Compound, Symmetry, Method, Remark, Mixing enthalpy with respect to Cm Hf2ZrS6 and Cm Hf2ZrSe6 [meV per atom]
Hf2ZrSe5S, Cm, vdW-DF2, doubtful: it includes the strain energy of another functional's geometry, 2.825